When the band of the C-H stretch of CH bonded to two C and O (one mode per cell) at the reacting site after the step O-HfCl3* + iPrOH → O-HfCl2(OiPr)* + HCl (earlier: HfCl4 binds at O-H and loses Cl as HCl) on α-cristobalite SiO2(101) with a single-silanol density of 4.9 nm⁻² (cell area 1.6 nm²) is calculated with DFT (PBEsol) (remark: such values missed their lab check in r2SCAN+rVV10; another conformer than in r2SCAN+rVV10; the product may have lower forms), the harmonic wavenumber is 2915 cm-1.